Simulation summary

## In1 N3 Sc2 in P-3m1
PET-OMat-S+D3(BJ) (machine-learned potential) results
energy relative to the C2/m order with 44% unlike pairs: -3.566 meV/atom

## Ta2 Ti1 W1 in C2/c
PW91 results
remark: doubtful: it includes the strain energy of another functional's geometry
energy relative to the C2/m order with 44% unlike pairs: -0.579 meV/atom

## C3 Hf1 Nb2 in C2/m, C2/m ordering, 39% unlike pairs
LDA results
remark: doubtful: it includes the strain energy of another functional's geometry
energy relative to the C2/m order with 44% unlike pairs: 5.398 meV/atom

## Al1 N3 Sc2 in C2/m, C2/m ordering, 39% unlike pairs
RPBE results
remark: doubtful: it includes the strain energy of another functional's geometry
energy relative to the C2/m order with 44% unlike pairs: 2.183 meV/atom